Simulation summary

Formula & Symmetry & Case & Method & Remark & Result \\
\hline
Ti5TaAl2C4 & P-3m1 & neutral Ta vacancy, 48-atom cell & r²SCAN+SOC & - & D(E) averaged from about 0.4 eV below to about 0.4 eV above E$_{F}$ 0.264 states/eV per atom \\
rhombohedral potassium azide(11$\bar{2}$0) surface & R$\bar{3}$m & 6.2-Å-thick slab & DFT-HSE06 & - & surface energy σ 0.17 J m⁻² \\
monoclinic Sr$_{3}$In$_{4}$Al$_{2}$(010) surface & C2/m & 7.3-Å-thick slab & vdW-DF & doubtful: it includes the strain energy of another functional's geometry & surface energy σ 0.67 J m⁻² \\
cubic aluminium vanadate & F$\bar{4}$3m & Cd-for-Al substitution, 1/8 substitution & DFT-HSE06 & doubtful: it includes the strain energy of another functional's geometry & energy of substitution 8.01 eV \\